- cyclo-C(CH₂)CHCHCHCH adsorbed on Ir(100): rev-vdW-DF2 (remark: this method missed its lab check on binding energies) harmonic Gibbs free energy of adsorption at 10 Pa and 200 °C -2.89 eV, harmonic Gibbs free energy of adsorption at 10 Pa and 300 °C -2.60 eV, harmonic Gibbs free energy of adsorption at 10 Pa and 400 °C -2.30 eV
- C2H4 adsorbed on Rh(100): r²SCAN+rVV10//rev-vdW-DF2 (remark: the same calculation in rev-vdW-DF2 missed its lab check on binding energies) harmonic Gibbs free energy of adsorption at 10 Pa and 200 °C -0.50 eV, harmonic Gibbs free energy of adsorption at 10 Pa and 300 °C -0.27 eV, harmonic Gibbs free energy of adsorption at 10 Pa and 400 °C -0.03 eV
- Si-terminated HfSi(210) slab with SiF₄ adsorbed (bulk axes b < c < a): optB88-vdW//rev-vdW-DF2 (remark: the same calculation in rev-vdW-DF2 missed its lab check on binding energies) harmonic Gibbs free energy of adsorption at 10 Pa and 200 °C 0.66 eV, harmonic Gibbs free energy of adsorption at 10 Pa and 300 °C 0.87 eV, harmonic Gibbs free energy of adsorption at 10 Pa and 400 °C 1.08 eV
- CH3C(CH2)OH adsorbed on W(110): optB88-vdW//rev-vdW-DF2 (remark: the same calculation in rev-vdW-DF2 missed its lab check on binding energies) harmonic Gibbs free energy of adsorption at 10 Pa and 200 °C -0.60 eV, harmonic Gibbs free energy of adsorption at 10 Pa and 300 °C -0.31 eV, harmonic Gibbs free energy of adsorption at 10 Pa and 400 °C -0.02 eV
- AlCl₂I adsorbed on Al/Cu-terminated θ-CuAl₂(101): optB88-vdW//rev-vdW-DF2 (remark: the same calculation in rev-vdW-DF2 missed its lab check on binding energies) harmonic Gibbs free energy of adsorption at 10 Pa and 200 °C -0.43 eV, harmonic Gibbs free energy of adsorption at 10 Pa and 300 °C -0.18 eV, harmonic Gibbs free energy of adsorption at 10 Pa and 400 °C 0.08 eV
- SiCl₂I₂ on a NiSi(010) surface terminated by both Ni and Si atoms (indexed with b < a < c): rev-vdW-DF2 (remark: this method missed its lab check on binding energies) harmonic Gibbs free energy of adsorption at 10 Pa and 200 °C 0.43 eV, harmonic Gibbs free energy of adsorption at 10 Pa and 300 °C 0.69 eV, harmonic Gibbs free energy of adsorption at 10 Pa and 400 °C 0.94 eV
- CH₃CH(CH₃)NCH₂ adsorbate on NiAl(100), Al-terminated: optB88-vdW//rev-vdW-DF2 (remark: the same calculation in rev-vdW-DF2 missed its lab check on binding energies) harmonic Gibbs free energy of adsorption at 10 Pa and 200 °C -1.46 eV, harmonic Gibbs free energy of adsorption at 10 Pa and 300 °C -1.18 eV, harmonic Gibbs free energy of adsorption at 10 Pa and 400 °C -0.90 eV
- PH₃ on η2-CuAl(001) with mixed Al/Cu termination (cell axes ordered b < c < a): r²SCAN+rVV10//rev-vdW-DF2 (remark: the same calculation in rev-vdW-DF2 missed its lab check on binding energies) harmonic Gibbs free energy of adsorption at 10 Pa and 200 °C 0.36 eV, harmonic Gibbs free energy of adsorption at 10 Pa and 300 °C 0.57 eV, harmonic Gibbs free energy of adsorption at 10 Pa and 400 °C 0.78 eV